Computed values

| Formula | System | Theory | Remark | Mean initial-state ΔE_B(O 1s) relative to the same atoms with no defect [eV] |
|---|---|---|---|---|
| amorphous InGaZnO4 (cooled at 3 K/ps) | 18 O atoms (those within 4 Å of the defect) at an O vacancy holding two H (charge 0; as two H on metals; the missing O was bonded to 2 In and 1 Ga; nearest metals Ga at 1.9 Å, In at 2.0 Å, In at 2.5 Å, Zn at 3.1 Å and Ga at 3.4 Å) | r2SCAN meta-GGA | not checked against measurements; a learned potential made the glass | -0.01 |